When BaMg in Pmma is calculated with r2SCAN, the elastic Debye temperature is 171.0 K.
When Hf2WIrO8 in Cmm2 is calculated with PBEsol, the elastic Debye temperature is 446.5 K.
When ZrV2Mn in Immm is calculated with r2SCAN, the elastic Debye temperature is 322.9 K.
We ran SevenNet-0 (machine-learned potential) on Na9Ag3Sb4O16 in P2 and found that its elastic Debye temperature is 306.2 K.